Relaxed structures from a DFT study of these cases:
- P on Si's site with added H near the interface of SiO2 on Si(001)
- P on Si's site near the interface of SiO2 on Si(001)

They can include metastable forms and reference structures, such as a clean host or a free molecule. Learned potentials proposed many of the starting structures, and made any amorphous part.

A periodic cell (H7O86PSi165, charge +1, net moment 1 μB), relaxed in r2SCAN:
259
Lattice="12.1738 0 0 0 12.1738 0 -0.3008 0.1299 29.8115" pbc="T T T"
O 5.968 6.058 0.094
Si 9.336 11.238 0.114
O 3.798 1.378 0.21
Si 2.465 8.952 0.401
Si 2.245 0.916 0.525
O 10.375 10.052 0.46
Si 4.486 5.541 0.642
Si 11.737 7.668 0.627
Si 7.087 10.556 0.612
Si 5.28 1.908 0.683
Si 11.883 3.893 0.718
Si 7.458 6.601 0.656
Si 9.539 3.257 0.88
O 9.866 0.258 1.054
Si 2.291 10.977 1.674
Si 3.499 7.326 1.816
Si 6.083 0.062 1.914
Si 1.083 2.416 1.936
Si 7.177 8.574 1.912
Si 10.88 9.414 1.908
Si 8.385 4.938 2.021
Si 12.078 5.851 1.975
Si 4.801 3.718 2.063
Si 9.629 1.379 2.225
Si 0.473 10.412 3.149
Si 4.136 11.551 3.136
Si 1.736 6.626 3.248
Si 5.298 7.995 3.228
Si 2.885 3.127 3.299
Si 9.006 9.076 3.316
Si 7.763 0.674 3.43
Si 11.548 1.774 3.447
Si 6.612 4.266 3.405
Si 10.212 5.535 3.371
Si 1.07 8.534 4.522
Si 3.494 1.205 4.552
Si 5.942 6.158 4.629
Si 4.7 9.786 4.611
Si 10.824 3.662 4.689
Si 2.314 4.898 4.712
Si 9.593 7.317 4.742
Si 8.391 10.94 4.657
Si 12.07 12.093 4.716
Si 7.148 2.46 4.787
Si 1.722 0.595 6.007
Si 5.27 1.813 6.018
Si 0.464 4.291 6.04
Si 4.145 5.509 6.026
Si 7.739 6.714 6.047
Si 11.46 7.947 5.995
Si 2.87 9.139 5.951
Si 6.535 10.351 5.993
Si 10.2 11.539 6.04
Si 9.005 3.05 6.073
Si 9.587 1.203 7.398
Si 1.067 2.434 7.361
Si 4.699 3.654 7.374
Si 8.351 4.878 7.402
Si 12.024 6.118 7.38
Si 3.489 7.333 7.357
Si 7.12 8.538 7.388
Si 10.801 9.722 7.394
Si 2.291 10.944 7.361
Si 5.914 12.164 7.373
Si 7.734 0.611 8.742
Si 11.411 1.836 8.735
Si 2.876 3.054 8.733
Si 6.517 4.248 8.748
Si 10.184 5.508 8.735
Si 1.677 6.702 8.734
Si 5.298 7.922 8.748
Si 8.951 9.124 8.744
Si 0.455 10.357 8.719
Si 4.097 11.54 8.742
Si 3.477 1.213 10.077
Si 7.124 2.436 10.117
Si 10.791 3.675 10.093
Si 2.272 4.871 10.105
Si 5.882 6.074 10.106
Si 9.517 7.29 10.111
Si 1.042 8.525 10.073
Si 4.685 9.728 10.124
Si 8.334 10.953 10.098
Si 11.996 12.173 10.073
Si 1.646 0.579 11.419
Si 11.368 7.928 11.399
Si 10.165 11.592 11.433
Si 5.277 1.828 11.465
Si 8.951 3.091 11.459
Si 0.458 4.246 11.461
Si 4.075 5.466 11.505
Si 7.685 6.671 11.49
Si 2.848 9.086 11.465
Si 6.503 10.359 11.472
Si 11.973 6.108 12.745
Si 9.584 1.27 12.782
Si 1.048 2.372 12.806
Si 7.047 8.507 12.818
Si 10.74 9.738 12.755
Si 2.25 10.927 12.773
Si 5.912 12.202 12.828
Si 4.677 3.636 12.874
Si 8.282 4.856 12.897
Si 3.44 7.28 12.882
Si 7.755 0.744 14.139
Si 10.194 5.503 14.127
Si 8.884 9.177 14.091
Si 0.404 10.318 14.092
Si 4.06 11.544 14.135
Si 11.381 1.858 14.184
Si 2.855 2.944 14.215
Si 1.571 6.638 14.199
Si 6.445 4.201 14.318
Si 5.236 7.935 14.252
P 1.541 4.539 15.226
Si 9.556 7.372 15.411
Si 8.315 11.056 15.391
Si 10.816 3.726 15.513
Si 11.977 12.136 15.455
Si 3.517 1.101 15.629
Si 5.796 6.094 15.595
Si 0.999 8.531 15.566
Si 4.682 9.794 15.604
Si 7.103 2.379 15.749
Si 7.812 6.564 16.71
Si 1.693 0.175 16.813
Si 11.134 8.399 16.816
Si 6.423 10.921 16.754
Si 10.191 11.37 16.752
Si 8.862 3.555 16.859
Si 2.749 9.421 16.909
Si 5.507 1.017 16.971
O 8.277 5.067 17.186
H 1.175 6.853 17.221
Si 2.226 4.774 17.316
O 10.631 9.869 17.282
O 2.178 10.88 17.406
Si 4.448 5.616 17.49
O 1.07 6.043 17.776
H 9.928 12.223 17.939
O 7.692 7.583 17.982
O 1.24 1.07 18.103
O 7.002 10.214 18.137
O 3.022 8.47 18.247
H 5.179 4.586 18.283
O 11.381 7.68 18.277
O 9.237 3.07 18.391
O 1.691 3.663 18.363
O 10.784 5.17 18.724
Si 11.894 6.295 18.864
Si 4.196 7.502 18.862
Si 7.058 8.772 18.872
Si 1.793 2.201 19.105
Si 4.784 1.199 19.237
O 5.51 8.391 19.154
O 3.357 1.982 19.4
Si 9.791 4.115 19.501
O 4.575 11.866 19.844
O 5.826 2.033 20.149
O 7.938 8.879 20.216
O 8.61 4.898 20.273
O 0.449 6.352 20.255
O 3.782 6.901 20.336
O 0.881 2.154 20.432
O 10.727 3.37 20.544
H 2.27 11.094 20.594
O 6.187 5.817 20.748
O 8.196 1.464 21.053
Si 3.619 11.361 21.088
O 10.786 0.848 21.18
Si 11.637 2.234 21.212
O 8.907 11.138 21.151
H 2.487 8.007 21.341
Si 7.452 5.029 21.396
Si 6.753 2.045 21.474
Si 4.869 6.423 21.48
Si 8.203 9.746 21.563
Si 9.286 0.439 21.666
Si 0.555 6.994 21.747
O 1.664 8.154 21.819
O 4.216 10.015 21.761
O 6.959 3.582 21.926
O 11.3 7.641 22.086
O 3.584 0.366 22.195
O 5.301 7.717 22.327
O 6.775 9.967 22.282
O 4.176 5.267 22.356
O 9.179 9.015 22.599
O 6.06 1.188 22.675
O 11.885 2.707 22.735
O 0.855 5.711 22.673
O 7.919 5.886 22.689
Si 5.35 9.3 22.656
Si 4.52 1.181 23.226
O 4.031 2.715 23.165
O 10.048 4.581 23.247
O 9.135 0.556 23.271
Si 10.402 8.237 23.283
Si 3.99 4.252 23.606
Si 11.094 3.529 23.889
Si 9.007 5.654 23.871
Si 1.168 5.323 24.206
O 9.787 7.033 24.18
O 11.329 9.159 24.24
O 5.105 9.485 24.25
O 2.548 4.514 24.266
O 11.394 0.226 24.438
Si 9.951 0.933 24.607
O 4.37 0.496 24.695
O 5.128 4.532 24.726
O 10.209 2.519 24.779
O 0.004 4.343 24.77
O 1.81 12.001 24.944
O 1.242 6.686 25.047
O 4.843 7.083 25.149
O 8.349 5.107 25.232
Si 5.51 8.518 25.496
O 7.137 8.472 25.628
Si 0.326 12.156 25.579
Si 3.193 0.124 25.757
O 9.155 0.435 25.897
Si 4.982 5.655 25.889
Si 11.248 9.394 25.854
O 9.659 9.443 26.137
O -0.146 10.759 26.291
O 0.393 1.327 26.517
Si 1.19 7.397 26.497
O 2.333 8.542 26.516
O -0.241 8.148 26.643
Si 8.136 9.272 26.635
O 2.983 1.407 26.735
Si 7.76 5.092 26.735
O 3.41 11.02 26.722
O 3.698 5.275 26.769
O 6.306 5.794 26.792
O 7.504 10.757 26.785
O 4.889 8.977 26.924
O 7.451 3.577 27.185
Si 8.311 12.108 27.161
Si 3.391 9.501 27.274
Si 1.612 1.933 27.438
O 1.78 3.555 27.59
O 1.419 6.222 27.607
O 7.274 1.049 27.678
O 8.771 5.891 27.722
Si 2.5 5.009 27.811
O 8.204 8.493 28.047
Si 7.273 2.507 28.375
O 9.318 11.758 28.376
Si 8.756 7.147 28.783
O 1.281 1.214 28.855
O 3.042 9.413 28.857
H -0.184 4.259 29.121
O 5.881 2.578 29.219
H 6.006 10.477 29.175
O 8.548 2.755 29.332
O 3.17 5.128 29.279
O 10.286 7.403 29.312
O 0.673 8.451 29.806

A periodic cell (H7O86PSi165, charge +1, net moment 1 μB), relaxed in r2SCAN:
259
Lattice="12.1738 0 0 0 12.1738 0 -0.3008 0.1299 29.8115" pbc="T T T"
O 0.977 8.326 -0.002
O 5.97 6.061 0.1
Si 9.34 11.245 0.114
O 3.8 1.382 0.212
Si 2.468 8.957 0.405
Si 2.247 0.922 0.526
O 10.381 10.062 0.463
Si 4.487 5.546 0.649
Si 11.74 7.674 0.63
Si 7.092 10.559 0.615
Si 5.281 1.912 0.69
Si 11.887 3.899 0.722
Si 7.46 6.605 0.662
Si 9.542 3.263 0.884
O 9.869 0.268 1.051
Si 2.294 10.983 1.676
Si 3.503 7.332 1.821
Si 6.087 0.066 1.918
Si 1.087 2.421 1.941
Si 7.181 8.578 1.917
Si 10.884 9.421 1.91
Si 8.389 4.942 2.026
Si 12.083 5.856 1.978
Si 4.804 3.721 2.07
Si 9.634 1.384 2.226
Si 4.14 11.553 3.139
Si 5.304 7.998 3.233
Si 0.479 10.414 3.154
Si 2.889 3.129 3.306
Si 1.741 6.629 3.253
Si 9.012 9.078 3.319
Si 7.769 0.676 3.433
Si 6.618 4.268 3.41
Si 10.218 5.537 3.376
Si 11.553 1.775 3.45
Si 1.077 8.536 4.528
Si 3.501 1.207 4.557
Si 5.948 6.161 4.633
Si 4.705 9.789 4.615
Si 10.831 3.663 4.693
Si 2.32 4.9 4.717
Si 9.6 7.319 4.746
Si 8.398 10.941 4.659
Si 12.076 12.095 4.72
Si 7.155 2.461 4.789
Si 1.729 0.594 6.011
Si 5.278 1.814 6.021
Si 0.471 4.29 6.044
Si 4.153 5.51 6.031
Si 11.467 7.947 6
Si 2.879 9.139 5.957
Si 6.542 10.352 5.996
Si 10.206 11.538 6.043
Si 9.012 3.049 6.076
Si 7.747 6.715 6.051
Si 9.595 1.201 7.401
Si 1.075 2.433 7.365
Si 4.71 3.655 7.377
Si 8.36 4.877 7.404
Si 12.033 6.117 7.384
Si 3.499 7.332 7.365
Si 7.128 8.538 7.391
Si 10.808 9.722 7.399
Si 2.299 10.944 7.366
Si 5.924 12.166 7.375
Si 7.745 0.608 8.748
Si 11.419 1.832 8.737
Si 2.887 3.053 8.736
Si 10.193 5.505 8.738
Si 1.686 6.701 8.738
Si 8.956 9.125 8.747
Si 0.463 10.355 8.724
Si 4.109 11.54 8.743
Si 6.529 4.246 8.753
Si 5.312 7.918 8.756
Si 3.489 1.212 10.079
Si 7.136 2.433 10.122
Si 10.799 3.67 10.095
Si 2.282 4.868 10.107
Si 5.899 6.068 10.116
Si 9.523 7.288 10.11
Si 1.051 8.524 10.078
Si 4.699 9.729 10.124
Si 8.343 10.952 10.108
Si 12.006 12.17 10.077
Si 1.659 0.575 11.419
Si 11.368 7.929 11.397
Si 10.177 11.586 11.441
Si 5.291 1.821 11.468
Si 8.964 3.086 11.468
Si 0.466 4.244 11.46
Si 4.087 5.462 11.508
Si 7.706 6.661 11.502
Si 2.863 9.09 11.461
Si 6.513 10.353 11.483
Si 11.972 6.106 12.735
Si 9.595 1.264 12.79
Si 1.058 2.368 12.802
Si 7.065 8.498 12.825
Si 10.755 9.735 12.764
Si 2.257 10.925 12.775
Si 5.919 12.198 12.839
Si 4.694 3.628 12.876
Si 8.308 4.847 12.917
Si 3.453 7.284 12.873
Si 7.767 0.732 14.149
Si 8.9 9.165 14.102
Si 0.431 10.279 14.101
Si 4.064 11.536 14.145
Si 11.4 1.849 14.188
Si 2.869 2.935 14.211
Si 10.223 5.494 14.157
Si 1.569 6.663 14.169
Si 6.459 4.196 14.326
Si 5.25 7.923 14.253
P 1.582 4.575 15.169
Si 9.579 7.368 15.431
Si 8.322 11.044 15.404
Si 11.985 12.111 15.439
Si 3.514 1.096 15.646
Si 10.869 3.707 15.55
Si 5.799 6.082 15.608
Si 0.998 8.494 15.582
Si 4.692 9.778 15.604
Si 7.123 2.375 15.754
Si 7.825 6.562 16.714
Si 1.697 0.102 16.807
Si 11.167 8.385 16.848
Si 6.425 10.908 16.766
Si 10.206 11.357 16.751
Si 8.884 3.554 16.882
Si 2.76 9.356 16.894
Si 5.517 1.018 16.969
Si 2.172 4.942 17.249
O 8.287 5.063 17.188
O 10.646 9.864 17.282
O 2.197 10.821 17.381
Si 4.453 5.588 17.514
H 0.58 3.387 17.655
O 1.064 5.969 17.808
H 9.953 12.226 17.93
O 7.706 7.583 17.985
O 1.469 3.461 18.088
O 1.229 0.888 18.185
O 6.988 10.206 18.158
H 5.151 4.521 18.284
O 11.382 7.688 18.307
O 3.058 8.46 18.254
O 9.258 3.094 18.42
O 10.824 5.184 18.727
Si -0.184 6.298 18.813
Si 4.204 7.482 18.878
Si 7.067 8.76 18.886
Si 1.757 2.07 19.111
Si 4.759 1.26 19.214
O 5.528 8.355 19.177
O 3.335 2.12 19.312
Si 9.813 4.173 19.507
O 4.461 11.945 19.82
O 5.774 2.078 20.165
O 7.948 8.875 20.229
O 8.618 4.94 20.277
O 0.451 6.366 20.265
O 3.779 6.89 20.349
O 0.857 2.171 20.424
O 10.725 3.408 20.567
H 2.223 11.093 20.645
O 6.187 5.823 20.767
O 8.152 1.433 21.028
Si 3.58 11.394 21.101
O 10.762 0.874 21.17
Si 11.607 2.257 21.23
O 8.927 11.132 21.162
H 2.479 7.996 21.334
Si 7.463 5.046 21.404
Si 6.734 2.058 21.472
Si 4.87 6.437 21.496
Si 8.213 9.743 21.574
Si 9.266 0.446 21.66
Si 0.552 6.998 21.745
O 1.678 8.145 21.848
O 4.236 10.07 21.753
O 6.985 3.587 21.922
O 11.306 7.658 22.105
O 3.545 0.41 22.197
O 5.295 7.748 22.32
O 6.783 9.984 22.284
O 4.182 5.289 22.385
O 9.175 9.015 22.624
O 6.034 1.204 22.671
O 11.883 2.707 22.75
O 0.838 5.715 22.685
O 7.921 5.896 22.704
Si 5.354 9.329 22.653
Si 4.498 1.204 23.232
O 4.018 2.739 23.182
O 9.124 0.593 23.264
O 10.048 4.586 23.261
Si 10.408 8.244 23.3
Si 3.985 4.274 23.632
Si 11.092 3.537 23.907
Si 9.01 5.663 23.884
Si 1.157 5.34 24.217
O 9.795 7.038 24.199
O 5.102 9.504 24.247
O 2.544 4.542 24.289
O 11.327 9.172 24.26
O 11.378 0.232 24.444
Si 9.938 0.945 24.609
O 4.355 0.503 24.693
O 10.207 2.527 24.795
O 0.005 4.346 24.786
O 5.125 4.541 24.752
O 1.796 12.013 24.947
O 1.219 6.701 25.06
O 4.847 7.096 25.148
O 8.347 5.114 25.242
Si 5.507 8.535 25.492
O 7.134 8.488 25.628
Si 0.313 12.17 25.586
Si 3.18 0.133 25.759
O 9.133 0.439 25.89
Si 4.983 5.675 25.905
Si 11.242 9.41 25.872
O 9.652 9.46 26.15
O -0.156 10.778 26.306
O 0.385 1.344 26.52
Si 1.179 7.41 26.511
O 2.326 8.551 26.522
Si 8.129 9.281 26.643
O 2.975 1.419 26.733
Si 7.758 5.102 26.746
O -0.249 8.166 26.667
O 3.398 11.031 26.725
O 3.698 5.307 26.786
O 6.309 5.814 26.804
O 7.492 10.764 26.799
O 4.884 8.992 26.92
O 7.442 3.588 27.192
Si 8.303 12.115 27.166
Si 3.386 9.511 27.277
Si 1.607 1.948 27.44
O 1.781 3.57 27.592
O 1.413 6.236 27.62
O 7.271 1.059 27.685
O 8.774 5.895 27.731
Si 2.497 5.025 27.822
O 8.197 8.494 28.051
Si 7.272 2.517 28.382
O 9.318 11.766 28.375
Si 8.756 7.152 28.79
O 1.281 1.227 28.857
O 3.044 9.421 28.86
H -0.18 4.262 29.125
O 5.882 2.587 29.228
H 6.009 10.48 29.18
O 8.551 2.765 29.334
O 3.165 5.134 29.29
O 10.286 7.412 29.317

A periodic cell (H7O86PSi165), relaxed in r2SCAN:
259
Lattice="12.1738 0 0 0 12.1738 0 -0.3008 0.1299 29.8115" pbc="T T T"
O 5.971 6.06 0.094
Si 9.341 11.238 0.116
O 3.803 1.379 0.208
Si 2.467 8.95 0.404
Si 2.251 0.915 0.53
O 10.383 10.057 0.465
Si 4.488 5.542 0.643
Si 11.739 7.669 0.633
Si 7.093 10.557 0.617
Si 5.285 1.907 0.687
Si 11.889 3.895 0.723
Si 7.46 6.604 0.661
Si 9.544 3.26 0.886
O 9.868 0.268 1.045
Si 2.298 10.976 1.678
Si 3.503 7.326 1.82
Si 6.089 0.064 1.92
Si 1.09 2.417 1.94
Si 7.182 8.576 1.919
Si 10.886 9.416 1.914
Si 8.39 4.941 2.024
Si 12.083 5.852 1.98
Si 4.806 3.719 2.065
Si 9.635 1.381 2.227
Si 4.142 11.551 3.143
Si 5.303 7.995 3.234
Si 0.48 10.412 3.155
Si 2.891 3.127 3.305
Si 1.741 6.627 3.254
Si 9.012 9.077 3.322
Si 7.771 0.676 3.434
Si 6.617 4.268 3.409
Si 10.218 5.536 3.377
Si 11.554 1.774 3.45
Si 1.076 8.535 4.53
Si 3.501 1.206 4.56
Si 5.948 6.159 4.637
Si 4.706 9.787 4.619
Si 10.831 3.662 4.694
Si 2.321 4.898 4.718
Si 9.6 7.319 4.749
Si 8.399 10.943 4.663
Si 12.078 12.095 4.721
Si 7.156 2.463 4.79
Si 1.728 0.596 6.016
Si 5.279 1.817 6.023
Si 0.471 4.291 6.047
Si 4.151 5.511 6.035
Si 11.467 7.948 6.004
Si 2.876 9.141 5.959
Si 6.542 10.353 6.001
Si 10.21 11.541 6.045
Si 9.013 3.052 6.079
Si 7.747 6.716 6.054
Si 9.601 1.206 7.403
Si 1.074 2.435 7.37
Si 4.708 3.656 7.383
Si 8.362 4.881 7.411
Si 12.032 6.118 7.389
Si 3.494 7.336 7.367
Si 7.13 8.54 7.396
Si 10.809 9.725 7.402
Si 2.295 10.945 7.372
Si 5.923 12.17 7.378
Si 7.749 0.613 8.744
Si 11.419 1.84 8.749
Si 2.884 3.057 8.743
Si 10.194 5.507 8.748
Si 1.683 6.702 8.744
Si 0.459 10.358 8.734
Si 4.104 11.549 8.746
Si 6.528 4.251 8.755
Si 5.307 7.925 8.754
Si 8.96 9.126 8.754
Si 3.479 1.216 10.088
Si 7.145 2.436 10.117
Si 10.803 3.678 10.114
Si 2.277 4.871 10.116
Si 5.893 6.079 10.111
Si 9.526 7.293 10.121
Si 1.042 8.522 10.086
Si 4.696 9.738 10.123
Si 8.347 10.958 10.107
Si 12.002 12.175 10.089
Si 1.645 0.594 11.44
Si 11.373 7.915 11.424
Si 5.298 1.827 11.454
Si 8.96 3.094 11.477
Si 0.472 4.251 11.486
Si 4.087 5.467 11.507
Si 7.697 6.668 11.498
Si 2.859 9.095 11.459
Si 6.513 10.364 11.477
Si 10.168 11.605 11.454
Si 9.611 1.288 12.814
Si 1.048 2.383 12.845
Si 11.972 6.097 12.785
Si 7.06 8.51 12.817
Si 10.742 9.74 12.759
Si 2.253 10.929 12.772
Si 5.926 12.209 12.832
Si 4.717 3.63 12.858
Si 8.32 4.869 12.919
Si 3.457 7.298 12.87
Si 8.89 9.175 14.101
Si 0.402 10.331 14.095
Si 4.067 11.541 14.13
Si 7.762 0.758 14.152
Si 11.362 1.942 14.245
Si 2.908 2.946 14.193
Si 10.221 5.439 14.197
Si 1.604 6.655 14.187
Si 5.249 7.934 14.243
Si 6.469 4.196 14.315
P 1.578 4.54 15.16
Si 9.562 7.355 15.405
Si 8.314 11.059 15.394
Si 11.966 12.162 15.439
Si 3.51 1.097 15.614
Si 5.799 6.092 15.583
Si 1.005 8.539 15.556
Si 4.685 9.789 15.595
Si 10.902 3.767 15.701
Si 7.09 2.381 15.774
Si 7.812 6.562 16.705
Si 10.197 11.375 16.743
Si 1.68 0.179 16.791
Si 8.849 3.561 16.837
Si 11.132 8.399 16.805
Si 6.415 10.922 16.75
Si 2.747 9.428 16.899
Si 5.483 1.006 16.958
H 1.062 6.775 17.089
O 8.249 5.072 17.21
Si 2.214 4.768 17.265
O 10.639 9.872 17.273
O 2.183 10.891 17.392
Si 4.431 5.624 17.469
O 1.036 6.02 17.73
H 9.933 12.22 17.936
O 7.683 7.594 17.971
O 1.24 1.064 18.095
O 6.981 10.221 18.145
O 3.024 8.494 18.249
O 1.714 3.661 18.337
H 5.163 4.604 18.275
O 11.389 7.688 18.271
O 9.195 3.078 18.394
O 10.747 5.205 18.776
Si 11.893 6.294 18.845
Si 4.186 7.505 18.848
Si 7.046 8.773 18.864
Si 1.788 2.205 19.084
Si 4.771 1.192 19.222
O 5.505 8.381 19.169
O 3.344 1.969 19.417
Si 9.757 4.117 19.495
O 4.571 11.862 19.851
O 5.817 2.023 20.14
O 0.484 6.361 20.225
O 7.93 8.878 20.21
O 8.582 4.892 20.292
O 3.764 6.906 20.327
O 0.862 2.17 20.406
O 10.69 3.363 20.543
H 2.262 11.083 20.594
O 6.164 5.815 20.754
O 8.188 1.47 21.063
O 8.889 11.142 21.148
Si 3.61 11.36 21.085
O 10.778 0.843 21.178
Si 11.621 2.238 21.189
H 2.48 8.022 21.318
Si 7.424 5.022 21.403
Si 6.735 2.041 21.466
Si 4.843 6.425 21.471
Si 8.197 9.741 21.552
Si 9.277 0.44 21.661
Si 0.565 6.986 21.721
O 1.671 8.147 21.827
O 4.212 10.019 21.768
O 6.924 3.576 21.934
O 11.306 7.625 22.069
O 3.562 0.359 22.2
O 5.276 7.711 22.332
O 6.775 9.948 22.29
O 4.149 5.269 22.351
O 9.189 9.014 22.581
O 6.045 1.177 22.667
O 11.877 2.706 22.717
O 0.857 5.703 22.655
O 7.889 5.875 22.703
Si 5.343 9.294 22.654
Si 4.508 1.175 23.218
O 4.021 2.71 23.164
O 10.034 4.577 23.236
O 9.132 0.546 23.271
Si 10.406 8.227 23.261
Si 3.979 4.249 23.597
Si 11.086 3.528 23.869
Si 8.996 5.65 23.863
Si 1.162 5.319 24.189
O 9.782 7.029 24.162
O 11.331 9.146 24.227
O 2.54 4.506 24.268
O 5.102 9.482 24.252
O 11.395 0.226 24.435
Si 9.951 0.932 24.599
O 4.367 0.494 24.693
O 5.122 4.532 24.714
O 10.208 2.518 24.767
O -0.007 4.345 24.752
O 1.808 11.998 24.942
O 1.24 6.681 25.034
O 8.359 5.106 25.237
O 4.839 7.081 25.153
Si 5.507 8.515 25.495
O 7.134 8.468 25.63
Si 0.324 12.151 25.576
Si 3.191 0.119 25.753
Si 11.247 9.384 25.839
O 9.163 0.437 25.898
Si 4.981 5.648 25.883
O 9.659 9.435 26.125
O -0.148 10.75 26.279
O 0.392 1.317 26.522
Si 1.189 7.388 26.485
O 2.332 8.534 26.511
O -0.242 8.139 26.633
Si 8.137 9.269 26.631
O 2.982 1.4 26.735
Si 7.763 5.09 26.736
O 3.406 11.014 26.719
O 3.701 5.263 26.766
O 6.305 5.785 26.785
O 7.51 10.757 26.779
O 4.888 8.974 26.925
O 7.456 3.575 27.187
Si 8.319 12.106 27.161
Si 3.388 9.495 27.273
Si 1.613 1.925 27.441
O 1.782 3.548 27.593
O 1.42 6.214 27.595
O 7.283 1.047 27.681
O 8.767 5.893 27.727
Si 2.502 5.003 27.809
O 8.209 8.495 28.045
Si 7.28 2.506 28.379
O 9.323 11.75 28.374
Si 8.756 7.149 28.788
O 1.285 1.207 28.859
O 3.038 9.409 28.854
H -0.181 4.261 29.125
O 5.887 2.575 29.22
H 6.014 10.479 29.178
O 8.555 2.759 29.334
O 3.172 5.132 29.275
O 10.287 7.405 29.315
O 0.674 8.45 29.807
